compound & symmetry & system & functional & result \\
\hline
NiTa2Cl12 & P-1 & -3.6% uniaxial strain along [100] & B1WC & net magnetic moment 0.13 μB per atom \\
Zr₂RuPt₃Si₄ & P-4m2, tetragonal & under an applied pressure of 15 GPa & DFT (LDA) & computed band gap 0.00 eV \\